Calculated properties

r2SCAN+DMFT on the frontier bands at 600 K predicts that VCs₂Se₃ (C2/m) (bands: r2scan, kelvin: 600) has an instantaneous local moment along one axis by DMFT on the frontier bands of 0.83 μB.